Computed values

At the r2SCAN+D3(BJ)-ATM level, a silicon dopant on a germanium site in Ca₂Cu₃Ge [P6₃/mmc] (1 of 6 replaced) shows a substitution energy E_sub of 0.09 eV. According to r²SCAN, a manganese dopant on a zirconium site (12-fold site) in Zr₅Te₄ [I4/m] (1 of 15 replaced) has a substitution energy E_sub of 1.13 eV. According to GGA-PBEsol, an indium dopant on a vanadium site in Ba₂VS₄ [P2₁/m] (1 of 4 replaced) has a substitution energy E_sub of 0.76 eV. According to SevenNet-l3i5 (machine-learned potential), Ta substituting for Sr in SrHgPb [Cmc21] (1 in 8) has a substitution energy E_sub of 4.10 eV. According to SevenNet-l3i5 (machine-learned potential), a gold dopant on a nickel site in Ru₃Ni [P6̄m2] (1 of 9 replaced) has a substitution energy E_sub of 0.33 eV. At the GGA-PBEsol level, a gallium dopant on a zinc site in Zr₅ZnSn₃ [P6₃/mcm] (1 of 4 replaced) shows a substitution energy E_sub of -0.84 eV. According to r2SCAN+rVV10, a zirconium dopant on a hafnium site in Hf₂NiAl₃ [P6₃/mmc] (1 of 12 replaced) has a substitution energy E_sub of -0.14 eV. At the HSE level, Pt substituting for In in InNbO4 [P2/c] (1 in 8) shows a substitution energy E_sub of 4.43 eV. At the HSE level, an arsenic dopant on a selenium site in Cd₃ZnS₂Se₂ [Cmm2] (1 of 8 replaced) (remark: doubtful: it includes the strain energy of another functional's geometry) shows a substitution energy E_sub of 2.62 eV. According to HSE, an indium dopant on a tin site in RuSn₂ [I4/mcm] (1 of 16 replaced) (remark: doubtful: it includes the strain energy of another functional's geometry) has a substitution energy E_sub of 0.21 eV. According to r2SCAN+D3(BJ)+SOC, a gold dopant on a silver site (6-fold site) in Ca₃Ag₈ [Im3̄m] (1 of 32 replaced) has a substitution energy E_sub of -0.69 eV. At the HSE level, a calcium dopant on an yttrium site in YZnGa₂ [P4/mmm] (1 of 8 replaced) shows a substitution energy E_sub of 1.33 eV. At the SevenNet-0 (machine-learned potential) level, a germanium dopant on a phosphorus site (next to 4 Ga) in InGa₂P₂Sb [Imm2] (1 of 10 replaced) shows a substitution energy E_sub of 0.71 eV. According to r2SCAN+SOC, a nitrogen dopant on a carbon site in Ti₂RhC [R3̄m] (1 of 7 replaced) (remark: doubtful: it includes the strain energy of another functional's geometry) has a substitution energy E_sub of -2.04 eV. According to PET-OMat-S (machine-learned potential), a tellurium dopant on a sulfur site in stannite Cu₂ZnSiS₄ [I4̄2m] (1 of 16 replaced) has a substitution energy E_sub of 1.22 eV. According to r²SCAN, a nickel dopant on a mercury site in coloradoite (HgTe) (1 of 16 replaced) has a substitution energy E_sub of 0.75 eV. At the GGA-PBEsol level, a tellurium dopant on an antimony site in Ca₃InNSb₂ [Immm] (1 of 10 replaced) shows a substitution energy E_sub of -1.21 eV. According to TPSS, an antimony dopant on an arsenic site (site 4 of 4) in Al₇P₃As₄ [P1] (1 of 8 replaced) (remark: doubtful: it includes the strain energy of another functional's geometry) has a substitution energy E_sub of 1.03 eV. According to BEEF-vdW, Sn substituting for Mg in Ba2MgRuO6 [Fm-3m] (1 in 4) (remark: not the ground state; doubtful: it includes the strain energy of another functional's geometry) has a substitution energy E_sub of 1.64 eV. At the GGA-PBEsol level, a bismuth dopant on a selenium site (site 1 of 5) in Mg₂Cd₃Se₅ [Cm] (1 of 15 replaced) (remark: doubtful) shows a substitution energy E_sub of 2.89 eV. At the r²SCAN level, Sn substituting for In (8-fold site) in InAlAs2 [Amm2] (1 in 12) shows a substitution energy E_sub of 0.32 eV. According to r²SCAN, a manganese dopant on a copper site in SrYCuSe₃ [Cmcm] (1 of 6 replaced) has a substitution energy E_sub of 0.41 eV. According to r²SCAN, a lanthanum dopant on a calcium site (next to 3 Ba, 1 Ca and 4 Sr) in Ba₂Sr₂Ca₃ [R3̄m] (1 of 12 replaced) has a substitution energy E_sub of 0.46 eV. At the optB88-vdW level, Sn substituting for Sb in Sr2ScSbO6 [C2/m] (1 in 4) (remark: doubtful: it includes the strain energy of another functional's geometry) shows a substitution energy E_sub of 1.48 eV.